DFT results

Q: What does RPBE//rev-vdW-DF2 give for Mo(CH2CHCH2)3(CH2CHCH) adsorbed on Mo(110) (remark: the same calculation in rev-vdW-DF2 missed its lab check)?
A: The reaction energy of formation from solid molybdenum, gaseous CH4 and gaseous H2 is 12.66 eV.

Task: estimate the optB88-vdW//rev-vdW-DF2 result for N(CH3)2 adsorbed on Mo/N-terminated β-Mo2N(001) (remark: the same calculation in rev-vdW-DF2 missed its lab check).
Answer: formation energy referenced to gas-phase CH4, NH3 and H2 0.71 eV

Task: estimate the RPBE//rev-vdW-DF2 result for Rh(CH2CHCHCH) adsorbed on Rh(111) (remark: the same calculation in rev-vdW-DF2 missed its lab check).
Answer: reaction energy of formation from solid rhodium, gaseous CH4 and gaseous H2 5.64 eV

Q: What does HSE06 (relaxed in HSE06) give for one added water molecule (whole or as two hydroxyls) in amorphous In-Ga oxide (In:Ga = 3:1) (at a site beside a void where it rests at charge 0 as two hydroxyls, with O bonded to In at 2.17 Å, In at 2.21 Å, In at 2.23 Å, and O bonded to Ga at 1.86 Å, Ga at 2.17 Å, Fermi level at the conduction band minimum, against water vapour) (remark: a learned potential made the glass; not checked against measurements, and a related check on crystals missed; without dispersion; one site in one model)?
A: The formation energy of the defect in the 0 charge state is -0.42 eV.

Q: What does rev-vdW-DF2 give for atomic Si adsorbed on Si-terminated TiSi(210) (axes b < c < a) (remark: this method missed its lab check)?
A: The formation energy ΔEf with respect to gaseous SiH4 and H2 is 0.00 eV.

Q: What does r2SCAN give for molecular O2 at an interstitial site in a-In-Zn-O (In:Zn atomic ratio 1:2) (at a site beside a void where it rests at charge 0 as a triplet O2 molecule, with O bonded to In at 2.38 Å, and O bonded to In at 2.57 Å, Fermi level at the conduction band minimum, against O2 gas) (remark: a learned potential made the glass; not checked against measurements, and a related check on crystals missed; without dispersion; one site in one model; in a larger cell the conduction band may take its electrons)?
A: The formation energy of the defect in the -2 charge state is 0.54 eV.

Task: estimate the HSE06 result for O_i defect in amorphous In-Ga oxide, cation ratio In:Ga = 1:5 (at a site where it rests at charge 0 as a peroxide ion, with O bonded to Ga at 1.94 Å, Ga at 1.95 Å, and O bonded to Ga at 1.94 Å, Fermi level at the conduction band minimum, against ½O2) (remark: a learned potential made the glass; not checked against measurements, and a related check on crystals missed; a single hole may be bound too weakly; one site in one model).
Answer: formation energy of the defect in the -1 charge state 0.41 eV

Task: estimate the r2SCAN result for interstitial O in amorphous Ga-Zn oxide (Ga:Zn = 5:1) (at a site where it rests at charge 0 as a peroxide ion, with O bonded to Ga at 1.90 Å, and O bonded to Ga at 1.92 Å, Ga at 2.01 Å, Fermi level at the conduction band minimum, against ½O2) (remark: a learned potential made the glass; not checked against measurements, and a related check on crystals missed; one site in one model).
Answer: formation energy of the defect in the 0 charge state 1.08 eV and formation energy of the defect in the -2 charge state -1.76 eV

Q: What does optB88-vdW//rev-vdW-DF2 give for Co(Me-amd) adsorbed on Co/Si-terminated CoSi2(110) (Me-amd: N,N'-dimethylacetamidinate) (remark: the same calculation in rev-vdW-DF2 missed its lab check)?
A: The formation energy ΔEf with respect to solid cobalt and gaseous CH4, NH3 and H2 is 1.96 eV.

Task: estimate the RPBE//rev-vdW-DF2 result for Si-terminated PtSi(011) with adsorbed cyclo[CH(SiCl)CHCHCHCH] (axes b < a < c) (remark: the same calculation in rev-vdW-DF2 missed its lab check).
Answer: energy of formation from HCl(g), SiH4(g), CH4(g) and H2(g) 5.23 eV

Q: What does RPBE//rev-vdW-DF2 give for CH3CCHC(CH3)O on Al-terminated RuAl(100) (remark: the same calculation in rev-vdW-DF2 missed its lab check)?
A: The formation energy referenced to gas-phase CH4, H2O and H2 is 5.44 eV.

Q: What does rev-vdW-DF2 give for Ru(CH3C(CH2)CHC(CH2)CH2)(EtCp) adsorbed on Ru(10-15) (remark: this method missed its lab check)?
A: The reaction energy of formation from solid ruthenium, gaseous CH4 and gaseous H2 is 9.29 eV.

Task: estimate the RPBE//rev-vdW-DF2 result for SiH2OCH3 adsorbed on Si-terminated ZrSi2(021) (axes c < a < b) (remark: the same calculation in rev-vdW-DF2 missed its lab check).
Answer: energy of formation from CH4(g), H2O(g), SiH4(g) and H2(g) 0.18 eV

Task: estimate the HSE06 result for an interstitial O2 molecule in amorphous In-Ga-Zn oxide (In:Ga:Zn = 1:1:4) (next to a cavity, relaxed structure at charge 0: triplet-state O2, first O not metal-bound, second O bound to Zn at 2.30 Å, EF = EC, O2 gas reference) (remark: a learned potential made the glass; not checked against measurements, and a related check on crystals missed; without dispersion; one site in one model; includes a lasting rearrangement of the glass).
Answer: formation energy of the defect in the 0 charge state 1.24 eV and formation energy of the defect in the -2 charge state 0.08 eV

Task: estimate the rev-vdW-DF2 result for cyclic CCH(O)CHCHCHCH adsorbed on the Ir(211) surface (remark: this method missed its lab check).
Answer: formation energy referenced to gas-phase H2O, CH4 and H2 5.69 eV

Q: What does RPBE//rev-vdW-DF2 give for CCCC(C)O adspecies on the Al termination of CuAl2(001) (theta phase) (remark: the same calculation in rev-vdW-DF2 missed its lab check; the surface itself rearranges)?
A: The formation energy referenced to gas-phase CH4, H2O and H2 is 9.42 eV.